Task: estimate the PBEsol+DMFT result for NbMoB4 (space group P6/mmm, hexagonal) (2 + 2 superlattice).
Answer: theoretical VBM–CBM gap 0.0 eV

Q: What does HSE06 give for Zr3GaN (space group Cmcm)?
A: The theoretical VBM–CBM gap is 0.0 eV.